According to r²SCAN+rVV10, the reaction Ta(NtBu)(NMe2)3 → Ta(NtBu)(NMe2)2* + NMe2* (Ta(NtBu)(NMe2)3 = (tert-butylimido)tris(dimethylamido)tantalum) at a full inhibitor layer of aniline (bound by aniline → C6H6N* + ½ H2; 2.7 per nm²), less one molecule per cell, on clean W(110) (A = 1.48 nm² per cell) has a reacting Ta···N separation at the transition state of 2.89 angstrom and a reacting N···W separation at the transition state of 2.12 angstrom.